At the HSE06 level, AgPtAu2Al4 (P21) shows an enthalpy of formation of -0.51 eV/atom.